Computed values

G0W0+BSE gives orthorhombic ordered Sn0.25Si0.75O2 [Cmmm] (on the lattice of GeSi3O8) a refractive index n at 589 nm with electron-hole interaction of 1.762. HSE12+SOC gives hexagonal Ba1 Pb1 Se2 [P63/mmc] a lowest q = 0 optical phonon frequency ν_opt (minus sign if imaginary) of 22.34 cm^-1.